Relaxed structures from a DFT study of an O vacancy holding one H in amorphous In-Zn oxide (In:Zn = 5:1)

They can include metastable forms and reference structures, such as a clean host or a free molecule. Learned potentials proposed many of the starting structures, and made any amorphous part.

A periodic cell (HIn60O101Zn12, net moment 1 μB), relaxed in r2SCAN:
174
Lattice="13.2563 0 0 0 13.2563 0 0 0 13.2563" pbc="T T T"
O 2.45 1.974 0.025
In 7.912 5.425 0.006
In 11.903 6.243 0.041
O 7.474 12.238 0.017
O 10.149 1.707 0.148
O 3.151 12.416 0.152
In 1.521 8.311 0.312
O 10.717 11.966 0.674
In 1.158 3.589 0.752
O 9.895 5.883 0.777
O 7.384 7.298 0.912
O 11.338 8.178 0.929
O 3.121 9.723 0.946
In 11.915 0.586 0.959
Zn 9.307 8.084 0.983
O 0.144 9.962 0.99
In 4.163 0.99 1.051
O 7.825 3.562 1.146
O 0.616 13.021 1.191
In 4.04 5.101 1.251
O 2.823 6.869 1.271
In 1.72 11.262 1.416
In 6.495 11.155 1.634
O 13.112 2.288 1.835
O 13.09 5.165 1.885
O 4.968 3.061 1.997
In 9.368 2.394 2.05
In 4.05 8.384 2.196
O 5.331 12.859 2.312
O 2.426 4.189 2.41
O 0.906 7.941 2.546
Zn 1.458 6.049 2.606
O 10.654 0.768 2.725
O 4.97 6.446 2.696
O 2.946 1.126 2.755
In 12.324 8.754 2.752
O 5.893 9.435 2.775
In 10.061 11.892 2.79
In 9.808 5.857 2.929
O 8.896 7.893 2.943
O 7.981 11.873 2.907
In 0.924 0.826 3.041
In 6.91 7.259 3.032
In 6.7 3.728 3.061
O 10.437 3.863 3.112
O 10.709 9.972 3.102
In 12.472 3.738 3.301
O 2.483 11.256 3.332
O 7.778 1.961 3.389
O 7.836 5.393 3.412
In 3.676 2.941 3.663
O 12.876 12.536 3.673
In 6.886 0.167 3.836
O 11.221 7.128 4.015
In 3.846 12.739 3.964
O 3.521 8.557 4.2
Zn 1.642 8.278 4.345
O 13.09 2.03 4.524
O 5.156 4.289 4.559
O 2.055 6.193 4.575
In 9.707 8.845 4.579
O 0.058 9.389 4.744
In 11.524 0.545 4.785
O 4.886 1.229 4.78
In 4.202 6.602 4.752
In 0.963 11.415 4.778
O 10.278 12.194 4.848
O 5.531 11.77 4.944
O 2.071 0.004 5.044
O 6.181 7.548 4.999
In 5.771 9.62 4.968
O 12.64 4.702 5.266
O 2.529 2.965 5.464
O 7.848 0.114 5.749
O 8.042 9.793 5.657
In 1.416 4.694 5.909
In 11.538 6.418 5.965
In 1.077 1.368 6.215
O 7.918 3.821 6.164
O 10.605 1.884 6.277
O 9.51 7.051 6.292
In 9.062 11.574 6.347
In 5.978 4.741 6.422
O 10.577 9.576 6.408
In 4.109 1.934 6.599
O 12.798 13.156 6.62
Zn 11.805 3.411 6.654
O 4.603 9.31 6.669
O 1.293 10.739 6.712
In 8.341 1.901 6.766
O 4.397 6.176 6.773
H 12.765 7.503 6.842
In 12.621 9.664 6.767
In 6.055 12.678 6.795
O 6.109 1.439 7.394
O 0.276 2.902 7.412
In 8.858 5.299 7.367
O 10.941 4.934 7.519
In 8.861 8.678 7.517
O 1.85 5.605 7.633
O 4.612 3.643 7.701
O 6.958 6.055 7.72
O 2.6 1.139 7.842
In 5.494 7.722 7.783
In 3.113 10.214 7.831
In 11.207 0.658 7.961
O 7.491 11.735 7.958
O 10.238 12.101 7.986
O 4.605 11.898 8.052
Zn 0.424 12.096 8.104
O 7.108 8.812 8.536
O 9.226 1.335 8.646
In 3.516 5.081 8.848
In 0.87 6.974 8.783
O 12.685 10.31 8.755
O 7.58 3.63 8.959
O 1.874 8.781 8.984
In 5.814 2.632 9.148
In 1.108 2.075 9.213
O 2.036 11.617 9.155
O 12.835 0.568 9.267
O 9.869 8.879 9.35
O 4.518 9.383 9.321
In 6.16 10.628 9.295
O 9.08 6.006 9.41
O 5.03 6.513 9.545
In 8.845 12.506 9.531
In 3.552 13.007 9.528
O 13.003 5.517 9.748
In 10.987 5.26 9.84
In 11.818 8.554 9.836
In 6.989 5.521 9.938
O 2.105 3.652 10.075
O 4.864 1.229 10.189
O 2.406 6.369 10.208
In 8.761 2.614 10.41
O 4.83 4.056 10.502
In 3.519 8.082 10.513
In 0.949 10.339 10.474
O 7.738 11.053 10.542
O 10.683 3.331 10.556
O 2.233 0.982 10.688
O 4.908 11.871 10.946
In 9.104 7.851 10.959
O 10.339 12.648 11.023
Zn 12.194 12.982 10.961
O 7.893 0.798 11.079
O 10.945 6.847 11.329
In 1.133 5.185 11.373
Zn 6.061 0.15 11.547
In 3.508 2.626 11.484
O 7.397 6.896 11.539
O 12.527 9.461 11.482
O 7.706 4.035 11.624
Zn 4.543 5.577 11.747
O 2.43 9.494 11.724
O 0.38 11.931 11.679
Zn 11.642 2.769 12.097
O 12.666 1.17 12.303
O 4.448 7.439 12.253
Zn 7.775 10.504 12.33
In 1.421 0.276 12.496
In 4.055 10.699 12.473
O 12.881 4.207 12.564
O 0.498 6.854 12.561
O 9.305 9.301 12.628
O 5.305 1.621 12.715
O 2.82 4.536 12.672
In 9.198 13.198 12.659
Zn 6.166 7.941 12.829
Zn 6.448 3.11 13.01
O 5.974 9.942 13.127
In 11.52 10.091 13.148
O 5.701 4.966 13.239

A periodic cell (HIn60O101Zn12, net moment 1 μB), relaxed in HSE06:
174
Lattice="13.2563 0 0 0 13.2563 0 0 0 13.2563" pbc="T T T"
O 2.454 1.935 0.007
In 8.053 5.41 0.045
O 5.796 4.925 0.067
O 3.136 12.379 0.111
O 10.088 1.569 0.232
In 11.893 6.131 0.164
In 1.492 8.267 0.317
O 10.723 11.917 0.722
In 1.178 3.526 0.753
O 3.1 9.667 0.815
O 11.353 8.197 0.936
O 0.197 9.941 0.875
In 11.89 0.567 1.019
In 4.157 0.976 1.041
O 9.928 5.87 1.018
O 7.471 7.279 0.953
Zn 9.353 8.065 1.1
O 2.849 6.797 1.202
O 0.611 12.995 1.203
O 7.881 3.587 1.285
In 4.081 5.02 1.251
In 1.742 11.234 1.381
In 6.493 11.146 1.546
O 13.107 2.264 1.857
O 13.09 5.111 1.872
In 4.149 8.284 1.936
O 4.991 3.027 2.039
In 9.37 2.343 2.127
O 5.336 12.849 2.298
O 2.45 4.153 2.384
O 0.9 7.891 2.477
Zn 1.473 5.998 2.557
O 5.064 6.424 2.63
O 5.835 9.443 2.634
O 2.942 1.128 2.736
O 10.631 0.704 2.803
In 12.329 8.643 2.787
O 8.009 11.846 2.825
In 10.104 11.819 2.901
In 0.895 0.794 3.058
In 6.723 3.753 3.098
In 9.768 5.828 3.123
In 6.972 7.351 3.1
O 8.953 7.948 3.086
O 10.414 3.815 3.208
In 12.447 3.729 3.321
O 10.876 9.964 3.318
O 2.486 11.254 3.302
O 7.753 1.949 3.455
O 7.783 5.446 3.586
In 6.9 0.119 3.741
In 3.674 2.913 3.671
O 12.809 12.508 3.686
O 3.53 8.481 3.941
O 11.309 7.057 4.035
In 3.79 12.778 3.956
Zn 1.679 8.191 4.286
O 13.048 2.018 4.524
O 5.147 4.265 4.545
O 2.094 6.16 4.522
In 4.23 6.514 4.596
In 5.151 9.623 4.738
In 0.917 11.364 4.715
In 11.508 0.522 4.839
In 9.959 8.737 4.765
O 0.249 9.335 4.83
O 1.955 0.03 4.947
O 4.835 1.145 4.92
O 5.401 11.701 4.913
O 6.082 7.766 4.979
O 10.24 12.173 4.994
O 12.657 4.711 5.259
O 2.541 2.974 5.46
O 7.743 0.056 5.69
In 1.412 4.709 5.889
In 11.603 6.521 6.09
O 8.648 9.661 6.059
In 1.063 1.408 6.183
O 7.859 3.751 6.189
O 9.46 6.868 6.17
O 10.544 1.87 6.304
In 5.984 4.735 6.402
In 8.939 11.629 6.455
Zn 11.816 3.413 6.613
O 4.442 6.165 6.601
O 11.302 8.628 6.599
O 4.278 9.267 6.597
O 12.732 0.04 6.689
In 8.297 1.831 6.669
In 4.084 2.008 6.675
O 1.348 10.984 6.7
In 5.896 12.754 6.706
H 13.252 6.903 6.903
In 13.082 9.513 7.034
In 8.905 5.171 7.289
O 6.136 1.476 7.442
O 0.286 2.93 7.395
In 5.455 7.747 7.497
O 10.969 4.897 7.557
O 7.04 6.126 7.569
O 4.683 3.684 7.742
O 2.014 5.405 7.652
In 8.852 8.295 7.678
O 2.556 1.151 7.84
In 3.02 10.294 7.864
O 7.348 11.873 7.926
In 11.15 0.699 8.011
O 4.546 11.921 8.029
Zn 0.512 12.291 8.095
O 10.115 12.08 8.187
O 6.964 8.814 8.396
O 1.261 8.832 8.508
O 9.134 1.386 8.624
In 0.906 6.813 8.622
O 12.632 10.794 8.724
In 3.569 5.049 8.954
O 7.605 3.855 9.106
In 1.102 2.151 9.195
In 5.896 2.709 9.194
O 9.196 6.288 9.181
In 6.103 10.6 9.206
O 12.742 0.746 9.338
O 4.355 9.452 9.319
O 2.014 11.605 9.252
O 5.065 6.582 9.404
O 9.767 8.986 9.402
In 8.522 12.762 9.524
In 3.546 13.022 9.559
In 10.842 10.661 9.734
In 11.005 5.297 9.806
O 12.992 5.677 9.811
In 7.098 5.88 9.751
O 2.077 3.7 10.121
O 2.401 6.495 10.14
O 4.874 1.284 10.175
In 0.738 10.267 10.436
O 7.7 11.079 10.437
In 8.788 2.712 10.479
O 10.745 3.313 10.454
O 4.801 4.069 10.514
In 3.708 8.011 10.561
O 2.205 1.006 10.679
O 4.892 11.9 10.926
O 10.327 12.431 10.938
Zn 12.206 13.074 10.991
O 7.942 0.837 11.116
In 9.49 7.86 11.101
O 12.017 9.674 11.194
In 1.161 5.286 11.389
In 3.486 2.635 11.481
O 7.608 6.933 11.492
O 2.351 9.399 11.547
Zn 6.04 0.167 11.594
O 10.713 6.311 11.634
O 0.337 11.908 11.671
O 7.843 3.928 11.834
Zn 4.704 5.487 11.832
Zn 11.793 2.806 11.945
Zn 7.74 10.467 12.217
O 4.624 7.365 12.257
O 12.633 1.157 12.361
In 3.983 10.672 12.356
In 1.41 0.239 12.488
O 13.005 4.164 12.551
O 0.42 6.865 12.592
O 2.864 4.523 12.666
O 9.297 9.32 12.671
In 9.236 13.091 12.693
O 5.33 1.627 12.751
Zn 6.369 7.942 12.771
O 5.941 9.921 13.022
Zn 6.541 3.07 13.116
In 11.556 10.077 13.15
O 7.446 12.209 13.184

A periodic cell (HIn60O101Zn12, charge -1), relaxed in r2SCAN:
174
Lattice="13.2563 0 0 0 13.2563 0 0 0 13.2563" pbc="T T T"
O 2.303 1.967 0.135
In 11.831 6.241 0.128
O 9.935 1.605 0.198
O 3.05 12.434 0.19
In 1.446 8.383 0.418
O 10.643 12.01 0.642
In 1.066 3.743 0.76
In 11.794 0.76 0.857
O 7.352 7.254 0.887
O 11.297 8.228 0.931
In 4.116 1.004 1.046
O 9.866 5.906 0.978
Zn 9.273 8.09 1.047
O 3.066 9.8 1.046
O 0.064 10.033 0.969
O 7.757 3.616 1.124
In 4 5.161 1.116
O 0.469 13.086 1.1
O 2.803 6.931 1.246
In 1.591 11.349 1.489
In 6.447 11.169 1.603
O 12.98 2.431 1.786
O 4.937 3.014 1.936
O 13.119 5.3 1.978
In 9.317 2.435 2.062
In 4.149 8.379 2.091
O 2.446 4.213 2.325
O 5.229 12.82 2.295
O 4.97 6.425 2.619
O 0.918 8.076 2.586
O 10.633 0.819 2.72
Zn 1.499 6.18 2.691
O 2.87 1.081 2.8
In 12.256 8.781 2.8
O 5.945 9.43 2.767
O 7.943 12.004 2.777
In 10.028 11.95 2.79
In 0.83 0.981 2.87
In 6.644 3.743 3.021
In 6.895 7.218 3.014
O 8.852 7.887 2.992
In 9.783 5.868 3.093
O 10.59 9.998 3.068
O 10.43 3.861 3.198
O 7.732 1.991 3.393
In 12.481 3.875 3.372
O 2.27 11.207 3.449
O 7.8 5.368 3.519
In 3.636 2.974 3.609
O 12.911 12.705 3.64
In 6.802 0.199 3.83
O 11.245 7.172 4.031
In 3.767 12.685 3.99
O 3.583 8.622 4.096
Zn 1.77 9.095 4.057
O 13.138 2.114 4.501
O 5.14 4.29 4.529
O 2.251 5.999 4.491
In 9.659 8.88 4.616
O 13.215 9.642 4.631
In 11.499 0.65 4.711
O 4.898 1.229 4.676
In 4.18 6.675 4.751
O 5.483 11.751 4.941
O 10.309 12.247 4.85
O 6.127 7.485 4.983
In 5.757 9.596 4.979
In 0.765 11.641 5.015
O 12.785 4.807 5.336
O 2.54 2.922 5.442
O 2.256 13.156 5.359
O 7.94 9.814 5.628
O 7.866 0.059 5.699
In 1.592 4.777 5.949
O 7.99 3.83 6.144
In 11.752 6.706 6.083
In 1.105 1.401 6.18
O 10.595 1.909 6.203
O 9.524 7.161 6.187
In 6.066 4.783 6.321
In 9.124 11.556 6.36
In 4.162 1.914 6.527
O 10.454 9.744 6.467
O 12.886 13.042 6.513
Zn 11.798 3.517 6.565
O 4.531 9.188 6.642
In 8.357 1.88 6.667
O 1.304 10.517 6.718
H 1.571 6.995 6.774
In 12.634 9.34 6.779
In 6.066 12.618 6.795
O 4.3 6.15 6.852
In 8.953 5.379 7.187
O 6.163 1.391 7.292
O 11.021 5.049 7.439
O 13.078 2.426 7.528
In 8.779 8.645 7.507
O 4.84 3.584 7.59
O 7.027 6.135 7.567
In 11.367 0.779 7.906
O 2.644 1.255 7.877
In 5.459 7.683 7.851
In 3.064 10.105 7.86
O 7.546 11.725 7.933
O 1.81 4.574 7.958
O 4.645 11.736 8.059
Zn 0.519 12.062 8.086
O 10.255 12.166 8.145
In 1.119 6.774 8.451
O 7.033 8.843 8.522
O 9.293 1.413 8.572
O 12.666 10.492 8.623
In 3.723 4.996 8.683
O 7.564 3.615 9.016
O 1.715 8.714 9.137
In 1.118 2.044 9.174
In 5.832 2.511 9.172
O 9.195 6.142 9.2
O 2.072 11.532 9.201
O 12.903 0.385 9.278
O 9.792 8.979 9.312
O 4.476 9.153 9.302
In 6.087 10.582 9.322
In 8.603 12.803 9.468
O 5.264 6.21 9.622
In 10.869 10.672 9.633
In 3.634 12.908 9.564
In 11.071 5.389 9.735
O 12.999 6.024 9.725
O 5.42 0.704 9.918
In 7.273 5.58 9.883
O 2.545 6.217 10.069
O 10.899 3.364 10.287
O 4.429 3.735 10.346
In 8.929 2.72 10.405
In 0.712 10.188 10.439
O 7.669 11.199 10.523
In 3.28 8.117 10.599
O 2.419 0.979 10.688
O 1.076 3.339 10.737
O 10.316 12.383 10.926
In 9.437 7.923 11.033
O 4.811 11.662 10.987
Zn 12.169 12.997 10.972
O 8.074 0.903 11.092
O 11.943 9.708 11.195
In 1.017 5.436 11.359
Zn 12.36 2.958 11.482
Zn 4.678 5.602 11.476
O 7.599 6.977 11.493
Zn 6.106 0.024 11.64
O 7.795 4.08 11.61
O 10.686 6.391 11.579
O 0.345 11.877 11.645
In 3.179 2.755 11.651
O 2.231 9.489 11.822
O 12.623 1.207 12.203
O 4.459 7.457 12.169
Zn 7.657 10.476 12.266
In 1.388 0.244 12.431
In 3.929 10.662 12.547
O 5.197 1.625 12.616
O 0.383 7.049 12.564
In 9.158 13.102 12.643
O 12.807 4.424 12.655
O 2.655 4.627 12.663
Zn 6.228 7.902 12.701
O 9.231 9.362 12.68
Zn 6.401 3.104 12.974
O 5.611 4.932 13.044
In 11.459 10.128 13.143
O 7.28 12.302 13.13
In 8.031 5.449 13.21
O 5.919 9.897 13.15

A periodic cell (HIn60O101Zn12, charge -1), relaxed in HSE06:
174
Lattice="13.2563 0 0 0 13.2563 0 0 0 13.2563" pbc="T T T"
In 11.803 6.282 0.027
O 2.282 1.965 0.134
O 9.94 1.583 0.238
Zn 6.122 2.967 0.234
O 2.993 12.418 0.21
In 1.388 8.425 0.419
O 10.633 12.007 0.65
In 1.095 3.77 0.786
O 7.357 7.173 0.828
In 11.8 0.758 0.863
O 9.886 5.899 0.932
O 11.293 8.236 0.917
In 3.955 5.406 0.97
Zn 9.257 8.071 1.008
O 0.043 10.056 0.952
In 4.053 0.895 1.073
O 3.029 9.831 1.058
O 0.452 13.088 1.11
O 7.771 3.561 1.168
O 2.746 7.05 1.276
In 1.552 11.356 1.525
In 6.448 11.171 1.614
O 13.007 2.43 1.79
O 5.146 2.726 2.039
O 13.229 5.231 2.033
In 9.353 2.4 2.093
O 2.653 4.227 2.209
In 4.11 8.48 2.162
O 5.201 12.758 2.327
O 4.939 6.52 2.569
O 0.855 8.105 2.607
O 10.673 0.796 2.732
Zn 1.506 6.228 2.715
O 2.855 1.083 2.826
In 12.206 8.787 2.811
O 5.928 9.466 2.785
O 7.929 12.033 2.776
In 10.004 11.952 2.797
In 0.826 0.984 2.876
In 9.793 5.88 3.037
In 6.88 7.207 2.965
O 8.827 7.892 2.954
O 10.558 10.001 3.085
In 6.736 3.685 3.156
O 10.444 3.876 3.161
In 12.48 3.851 3.379
O 7.824 1.951 3.468
O 7.823 5.381 3.473
O 2.265 11.229 3.46
In 3.697 2.984 3.556
O 12.953 12.706 3.671
In 6.788 0.198 3.853
O 11.224 7.155 4.002
In 3.769 12.678 4.025
O 3.526 8.637 4.141
Zn 1.711 9.092 4.096
O 13.134 2.102 4.508
O 5.187 4.274 4.522
O 2.303 5.968 4.47
In 9.607 8.875 4.605
O 13.172 9.678 4.646
In 11.519 0.617 4.725
O 4.91 1.204 4.69
In 4.188 6.72 4.761
O 6.124 7.511 4.923
O 10.285 12.257 4.851
In 5.8 9.61 5.015
In 0.796 11.645 5.044
O 5.475 11.746 4.99
O 12.808 4.801 5.319
O 2.558 2.917 5.384
O 2.285 13.149 5.406
O 7.943 9.839 5.601
O 7.849 0.06 5.721
In 1.606 4.757 5.902
In 11.749 6.699 6.049
O 7.961 3.804 6.146
O 9.514 7.181 6.148
In 1.113 1.404 6.175
O 10.61 1.884 6.202
In 6.033 4.748 6.361
In 9.121 11.553 6.367
In 4.137 1.896 6.513
O 10.432 9.74 6.463
O 12.905 13.036 6.519
Zn 11.822 3.507 6.566
In 8.364 1.865 6.67
O 4.555 9.174 6.666
O 1.33 10.477 6.712
O 4.327 6.148 6.834
H 1.562 7.115 6.776
In 12.615 9.333 6.756
In 6.066 12.617 6.828
In 8.947 5.39 7.105
O 6.118 1.381 7.301
O 10.999 5.049 7.366
O 13.097 2.417 7.529
O 7.035 6.124 7.522
In 8.831 8.626 7.526
O 4.794 3.564 7.59
In 11.362 0.767 7.895
O 2.614 1.289 7.862
O 1.813 4.667 7.896
In 5.478 7.664 7.861
In 3.08 10.072 7.882
O 7.566 11.742 7.939
O 4.668 11.709 8.103
Zn 0.529 12.033 8.077
O 10.263 12.169 8.15
In 1.128 6.8 8.443
O 7.046 8.861 8.439
O 9.291 1.413 8.561
O 12.682 10.459 8.606
In 3.705 4.997 8.67
O 7.51 3.599 9.038
O 9.228 6.207 9.086
In 1.093 1.982 9.189
In 5.796 2.504 9.173
O 1.75 8.717 9.175
O 2.09 11.524 9.187
O 12.875 0.37 9.271
O 4.51 9.108 9.344
O 9.765 9.052 9.334
In 6.106 10.554 9.301
In 8.615 12.81 9.477
O 5.294 6.15 9.577
In 10.907 10.689 9.623
In 3.648 12.873 9.614
In 11.055 5.419 9.697
O 12.998 6.014 9.688
In 7.349 5.631 9.848
O 5.399 0.712 9.94
O 2.534 6.214 10.046
O 10.899 3.403 10.267
O 4.376 3.713 10.344
In 8.923 2.759 10.39
In 0.745 10.188 10.444
O 7.605 11.251 10.531
In 3.311 8.067 10.637
O 2.407 0.963 10.69
O 1.06 3.326 10.708
O 10.311 12.369 10.931
In 9.4 7.978 11.028
O 4.78 11.665 11.034
Zn 12.168 12.994 10.982
O 8.118 0.93 11.09
O 11.973 9.763 11.202
In 1 5.434 11.331
O 7.527 7.161 11.345
Zn 4.785 5.482 11.412
Zn 12.343 2.982 11.49
O 8.067 4.353 11.478
O 10.707 6.489 11.497
O 0.383 11.895 11.611
Zn 6.099 0.017 11.652
In 3.122 2.753 11.651
O 2.263 9.459 11.829
O 12.603 1.213 12.205
O 4.456 7.284 12.191
Zn 7.633 10.487 12.261
In 1.367 0.254 12.442
O 2.599 4.641 12.639
O 0.387 7.052 12.557
In 3.903 10.672 12.575
In 9.161 13.112 12.642
O 5.132 1.532 12.672
O 12.81 4.449 12.664
Zn 6.222 7.896 12.654
O 9.225 9.386 12.685
O 5.599 4.821 13.074
In 11.431 10.135 13.138
O 7.302 12.296 13.146
In 8.014 5.349 13.249
O 5.894 9.886 13.163
